{"formula": "SiO2(101) (α-cristobalite, 4.9 single silanols/nm²)", "case": "band of the O-H stretch of OH bonded to B (one mode per cell) at the reacting site before the step B-O-H* + Hf(NMe2)4 → B-O-Hf(NMe2)3* + HNMe2 (earlier: BCl3 binds at O-H and loses Cl as HCl, then H2O replaces the grafted group's Cl with OH, releasing HCl (twice)), in-plane cell area of 1.6 nm²", "xc": "r2SCAN+rVV10", "remark": "such values missed their lab check in r2SCAN+rVV10", "harmonic normal-mode frequency [1/cm]": 3808, "anharmonic vibrational frequency in the Morse approximation [1/cm]": 3624, "harmonic freq. (deuterated, H → D) [1/cm]": 2772}